Compound & Space group & Case & Method & Result \\
\hline
Sr3La3ScSe8 & R-3m & neutral Se vacancy (5-fold site), 30-atom cell & r2SCAN+SOC & density of states within about 0.4 eV of the Fermi level 0.456 states/eV per atom \\
Mn-Fe-Co-Pd compound MnFe$_2$Co$_4$Pd$_2$ & P3m1 & Ga incorporated on the Co sublattice (next to 9 Co and 3 Pd), 6.25% Ga & DFT (r2SCAN) & density of states within about 0.4 eV of the Fermi level 0.792 states/eV per atom; spin polarisation near the Fermi level -57.18 %; net spin moment of the cell 65.34 μB; largest spin moment on one atom 3.272 μB \\